We ran r2SCAN on Zr at the bcc-Mo Σ17 (530)[001] symmetric tilt grain boundary (solute on the Mo site 3.0 Å away from the interface plane, boundary area of 0.87 nm² per solute atom) (remark: this method missed its lab check) and found that its dopant or impurity segregation energy, bulk Mo substitutional site as zero (negative if trapped) is -0.25 eV.